Calculated properties

Compound & Space group & System & Method & Remark & Result \\
\hline
beta-Si3N4 & P63/m & N vacancy neighboring C on the N site, 3-fold Si-coordinated N site (mean distance 1.73 Å) and 3-fold Si-coordinated N site (mean distance 1.74 Å), total magnetic moment 1 μB for q = +1 and 0 μB for q = 0, metastable configuration for q = +1 & DFT-r2SCAN & one charge is never the lowest (negative U); such energies were too low in their lab check & vertical transition energy for radiative electron capture, initial charge state +1 3.60 eV; vertical photoionization energy for hole emission from charge state +1 1.39 eV \\
the reaction Ru(C2H5)Cp(CO)2* + H* → Ru(C2H5)(CO)2* + CpH* on Ru(10-15) precovered with 11.8 H per nm² & - & 1.69 nm² cell & harmonic transition-state theory on optB88-vdW//rev-vdW-DF2 & the same calculation in rev-vdW-DF2 missed its lab check on clean surfaces' barriers; only an estimate, as no saddle converged; may be too fast, as any rise to the separated fragments isn't counted & log10 of the forward rate constant in site⁻¹ s⁻¹ at 200 °C and unit coverages -12.0; log10 of the forward rate constant in site⁻¹ s⁻¹ at 300 °C and unit coverages -7.4; log10 of the forward rate constant in site⁻¹ s⁻¹ at 400 °C and unit coverages -4.1 \\
decomposition of adsorbed Rh(CO)2 to adsorbed Rh(CO) and adsorbed CO on the Rh(111) surface & - & - & harmonic transition-state theory on r2SCAN+rVV10//rev-vdW-DF2 & the same calculation in rev-vdW-DF2 missed its lab check on barriers; a ligand is bound by another atom than usual; the slab's lower magnetic state isn't used & log10 of the forward rate constant in s⁻¹ at 200 °C 9.4; log10 of the forward rate constant in s⁻¹ at 300 °C 10.1; log10 of the forward rate constant in s⁻¹ at 400 °C 10.5 \\
bixbyite In2O3 & Ia-3 & H interstitial neighboring N on the O site, total magnetization (μB): 0 for q = +2, 1 for q = +1, metastable minimum for q = +2 & DFT-HSE06 & one charge is never the lowest (negative U); a lower electronic state was found; one vibration describes it poorly; from an extrapolated curve; such barriers missed their lab check, and real ones can be far lower & classical electron capture barrier at charge +2 from the configuration coordinate diagram 0.50 eV; Marcus barrier for electron capture in charge state +2 0.15 eV \\
amorphous mixed oxide of indium, gallium and zinc in the atomic proportions 2:3:1 & - & Ga atom (neighbours O at 1.90, 1.91, 1.92, 1.98, 2.18 and 2.28 Å; nearest metal In at 2.93 Å; 2.86 Å from the defect) at interstitial H (charge +1; as a hydroxyl; nearest metals Ga at 2.4 Å, Ga at 2.5 Å, In at 2.7 Å, Ga at 2.9 Å and Ga at 3.0 Å) & HSE06 on r2SCAN geometries & such values missed their lab check; a learned potential made the glass; the sign means little, as η is near 1 & ⁷¹Ga quadrupolar coupling constant C_Q 19.8 MHz; EFG asymmetry parameter η 0.98 \\
amorphous In-Ga oxide (In:Ga = 1:5) & - & O atom (bonded to 3 Ga; 3.18 Å from the defect) at interstitial H (charge -1; as H on metal; nearest metals Ga at 1.5 Å, In at 2.5 Å, Ga at 2.8 Å, Ga at 2.9 Å and Ga at 3.2 Å) & DFT-r2SCAN & not checked against measurements; a learned potential made the glass; usually not the lowest form at this charge; without the cell's charged background, about 0.2 eV higher per unit of positive charge; with the core hole its sign may differ & O 1s binding energy shift without final-state effects, relative to the O average in the defect-free film 0.21 eV; defect-induced initial-state shift in the O 1s binding energy of the same atom -0.16 eV \\
an NbOI2-type monolayer of NbOI2 & - & at +4% strain along the metal-oxygen chain axis with the other axis held, relaxed from a polar start & HSE06 on r2SCAN+rVV10 geometries & not checked against measurements & in-plane dipole moment per unit area (2D polarization) 205 pC/m; effective charge per metal atom averaged over the polar displacement 8.0 e \\
amorphous In-Zn oxide (In:Zn = 1:5) & - & Zn atom (neighbours O at 1.93, 1.94, 1.96 and 2.08 Å; nearest metal Zn at 2.67 Å; 3.89 Å from the defect) at interstitial H (charge +1; as a hydroxyl; nearest metals Zn at 2.4 Å, Zn at 2.5 Å, Zn at 2.5 Å, Zn at 2.6 Å and Zn at 2.6 Å) & LAK ΔSCF on r2SCAN geometries & not checked against measurements; a learned potential made the glass; includes a lasting rearrangement of the glass; without the cell's charged background, about 0.2 eV higher per unit of positive charge & ΔBE(Zn 2p) relative to the Zn mean in the defect-free film -0.09 eV \\
amorphous SiOₓ with x = 1.5 (modelled as Si44O66) & - & one N2 molecule, at one cell's lowest site, centred 3.05 Å from the nearest atom of the undisturbed glass, closest contact N to O 2.95 Å & r2SCAN+rVV10 & not checked against measurements; the glass is a bond-switching model & solution energy (relative to the free gas, negative if bound) -0.30 eV; zero-point energy correction to the solution energy 0.03 eV \\
diamond-cubic Ge & Fd-3m & F interstitial neighboring Si at a substitutional site, at the measured lattice, charge +1, C1 symmetry, local vibrational mode: the 2nd highest of 4, an asymmetric Ge-Si-Ge stretch & DFT-PBEsol & - & harmonic vibrational frequency (64-site supercell, single k-point) 405 cm^-1 \\
MgZnO2 (Pmc21) with Nb replacing 6.25% of the Mg atoms, i.e. 1.3×10²¹ Nb atoms per cm³ & - & atomically ordered alloy, neutral dopants on a regular lattice, r2SCAN cell of the dopant-free crystal & DFT-r2SCAN & not checked against measurements & shift of the Fermi level relative to the conduction band edge due to spin-orbit coupling (rigid-band undoped host, same electron count) 0.000 eV \\
initially bare cubic TaN(100), then modified (added Cl: 1.3 per nm²) & - & recoil ejection of Cl from the surface, kick along the outward normal to the Cl atom, which has 1 Cl-Ta bond to the surface and is outermost, 0.77 nm² cell at 0 K & r2SCAN+rVV10 on r2SCAN geometries & not checked against measurements & E_removal (neutral Cl to infinite separation, unrelaxed) 4.81 eV \\
amorphous mixed oxide of indium, gallium and zinc in the atomic proportions 3:1:1 & - & O atom (bonded to 3 In and 1 Zn at 2.03 to 2.26 Å), melt-quench model no. 6, without defects & r2SCAN with semicore states & such values missed their lab check; a learned potential made the glass & nuclear quadrupole coupling constant C_Q of ¹⁷O 2.51 MHz \\
amorphous Al2O3 on amorphous InGaZnO4 & - & O vacancy (charge +2; 4.3 Å into the amorphous Al2O3 from the interface; nearest its centre are Al at 2.0 Å, O at 2.0 Å and Al at 2.1 Å) in a stack & PBEsol on HSE06 geometries & atoms' shifts narrowly missed their lab check; one small model of the interface; includes a wider rearrangement of the stack & defect-induced initial-state Al 2p CLS of a single atom at 2.3 Å from the centre of the defect 0.52 eV; defect-induced initial-state O 1s CLS of a single atom at 2.4 Å from the centre of the defect 0.76 eV; defect-induced O 1s XPS binding energy shift in the initial-state approximation for the one atom of the lower-valued of 2 types located 2.7 Å from the center of the defect 0.82 eV; defect-induced ΔEB(O 1s) (initial state, averaged over 2 atoms 2.7 Å from the defect center, higher of 2 distinct values there) 0.93 eV; defect-induced initial-state O 1s CLS of a single atom at 2.9 Å from the centre of the defect 0.62 eV; defect-induced O 1s XPS binding energy shift in the initial-state approximation for the one atom of the lower-valued of 2 types located 3.2 Å from the center of the defect 0.10 eV \\
baddeleyite (ZrO2) & - & O vacancy neighboring Ti on the Zr site, q = -1, S = 1/2, 3-fold coordinated O site with a mean Zr–O distance of 2.09 Å, approximate C1 symmetry & r2SCAN on HSE06 geometries & - & total spin population on the O atoms 0.07 electrons; total spin population on the Ti atoms 1.06 electrons; total spin population on the Zr atoms -0.13 electrons \\
wurtzite GaN & P63mc & native Ga interstitial neighboring B on the Ga site, charge 0, spin 1/2, about Cs symmetry, nucleus: N with 4 Ga at 1.91 to 1.98 Å, 2.66 Å from the atom with the most spin, mean of 2 alike & DFT-HSE06 & - & ¹⁴N HFC principal value Aii (lowest in magnitude) 2.68 MHz; nitrogen-14 hyperfine interaction tensor eigenvalue with the middle absolute value 2.69 MHz; largest-magnitude principal value of the ¹⁴N hyperfine tensor 4.41 MHz; core spin-polarisation contribution to the ¹⁴N Fermi contact term -0.41 MHz \\
Mo(110)/wz-Al0.67Sc0.33N(0001)/Mo(110) heterostructure under short-circuit conditions & - & 8 cation planes thick, ordered alloy with zigzag chains of the rarer cation, bcc Mo strained to fit the film, abrupt single-domain model, with 1/3 N removed for each outermost cation at its top interface, polarized away from the top interface, at the interface that the polarization points away from & r2SCAN+rVV10 & not checked against measurements & d_int (last cation plane of the film to first plane of the electrode) 2.41 Å; corrugation of the electrode plane nearest the film 0.57 Å; areal Bader charge density of the nearer half of the electrode 0.29 e/nm²; average Bader charge of the film's outermost N atoms -2.00 e; max. height of film N above the film's terminating cation layer 0.75 Å \\
amorphous SiO2 with 4.1 OH per nm² & - & band of the Si-O stretch of O bonded to Hf and Si (mixed with the Si-O stretch of OH bonded to Si; the higher in wavenumber of 2 such; one mode per cell) at the reacting site after the step O-H* + (O)2Hf(C5H5)(NMe2)* → (O)3Hf(C5H5)* + HNMe2 (earlier: HfCp(NMe2)3 binds at O-H and loses NMe2 as HNMe2, then the grafted group loses NMe2 as HNMe2 to another O-H), 1.5 nm² cell & DFT-PBEsol & such values missed their lab check in r2SCAN+rVV10; one small patch, and a learned potential made the glass; the product may have lower forms & harm. freq. 1004 cm^-1 \\
(111)-oriented CoSi2 with a bare surface ending in the atomic planes Si, Co, Si & - & Cl atom (in Cl2Ga; bonded to Ga) of reacted GaCl3 (split into Cl2Ga (on Co and Si) and Cl (on Co and Si)), areal coverage of 0.91 per square nanometer & RPBE ΔSCF on r2SCAN+rVV10 geometries & its lab check passed, but had no case like this; other products may be lower & Cl 2p3/2 BE (vs. EF, one-point calibration to experiment) 198.69 eV \\
tetragonal SrTiO3 & I4/mcm & Ru on Ti's site, charge +1, spin 3/2, about C1 symmetry, nucleus: Ru with 6 O at 1.90 to 1.96 Å, part of the defect and with the most spin & PBEsol on HSE06 geometries & not checked against measurements; some of the distortion may be the host's own & ¹⁰¹Ru NQCC (eQV_zz/h) -4.20 MHz \\
amorphous Ga-Zn oxide (Ga:Zn = 1:5) & - & O atom (bonded to 1 Ga and 2 Zn; 3.67 Å from the defect) at an O vacancy (charge +2; the missing O was bonded to 2 Ga and 1 Zn; nearest metals Ga at 1.9 Å, Zn at 2.2 Å, Zn at 3.3 Å, Zn at 3.5 Å and Zn at 3.5 Å) & DFT-r2SCAN & such values missed their lab check; a learned potential made the glass; includes a lasting rearrangement of the glass & nuclear quadrupole coupling constant C_Q of ¹⁷O 5.35 MHz; EFG asymmetry parameter η 0.17 \\
ion-pair process e⁻ + Cr(CO)5(OH2) → [Cr(CO)4(OH2)]⁻ + [CO]⁺ + e⁻ (gas phase) & - & - & ωB97M-V//ωB97X-D3(BJ) & not checked against measurements & 0 K thermochemical threshold energy 14.51 eV \\
Nb-doped 2H-MoS2 (P63/mmc) with 3.12% of Mo sites substituted (5.8×10²⁰ cm⁻³) & - & non-SOC calculation, bulk layered phase, ordered array of charge-neutral dopants, undoped lattice constants from r2SCAN+rVV10 & LAK on r2SCAN+rVV10 geometries & not checked against measurements & number of valence-band holes per acceptor 1 \\
reaction of SiHI2N(CH3)2 with HI to form SiI3N(CH3)2 and H2 in the gas phase & - & - & ωB97M-V//ωB97X-D3(BJ) & - & Eckart tunneling coefficient of the highest-lying transition state at 100 °C 1.4; Eckart tunneling coefficient of the highest-lying transition state at 200 °C 1.2; Eckart tunneling coefficient of the highest-lying transition state at 300 °C 1.1; Eckart tunneling coefficient of the highest-lying transition state at 400 °C 1.1 \\